DFT results

DFT-r2SCAN predicts that Au2CuAl (C2/m) has a states at the Fermi level of 0.25 per eV per atom. DFT-r2SCAN predicts that CrZr2S4 (C2/m) has a states at the Fermi level of 0.28 per eV per atom. DFT-r2SCAN predicts that Hf6MoIn5 (Cmmm) has a states at the Fermi level of 0.61 per eV per atom. DFT-r2SCAN gives ordered Ta0.5Nb0.5Au2 (Cmmm) a states at the Fermi level of 0.58 per eV per atom. DFT-r2SCAN gives SrZn5Ga7 (Imm2) a states at the Fermi level of 0.30 per eV per atom. DFT-r2SCAN gives Cs2Cu3ZnF12 (R-3m) a states at the Fermi level of 0.24 per eV per atom. DFT-r2SCAN predicts that Sc5Mo2C7 (Cmmm) has a states at the Fermi level of 0.20 per eV per atom. DFT-r2SCAN predicts that La2RuOsP2O2 (P-4m2) has a states at the Fermi level of 0.20 per eV per atom.